First-principles data

harmonic transition-state theory on r2SCAN+rVV10//rev-vdW-DF2 predicts that the reaction Mo((CH3)3CN)2Cl2* + SiH3* → Mo((CH3)3CN)2Cl* + SiH3Cl* on Mo(110) (remark: the same calculation in rev-vdW-DF2 missed its lab check on barriers; only an estimate, as no saddle converged) has a log10 of the forward rate constant in s⁻¹ (200 °C, per site at unit coverages) of 4.3, a log10 of the forward rate constant in s⁻¹ (300 °C, per site at unit coverages) of 5.6, a log10 of the forward rate constant in s⁻¹ (400 °C, per site at unit coverages) of 6.5 and a log10 of the backward rate constant in s⁻¹ (300 °C, per site at unit coverages) of 12.6.

harmonic transition-state theory on optB88-vdW//rev-vdW-DF2 predicts that the bond scission of adsorbed CHNH2 that gives NH2* and CH* on the Si-terminated (111) surface of CoSi2 (remark: the same calculation in rev-vdW-DF2 missed its lab check on barriers) has a log10 of the forward rate constant in s⁻¹ (200 °C) of 5.5, a log10 of the forward rate constant in s⁻¹ (300 °C) of 6.9, a log10 of the forward rate constant in s⁻¹ (400 °C) of 7.9 and a log10 of the backward rate constant in s⁻¹ (300 °C, per site at unit coverages) of 5.3.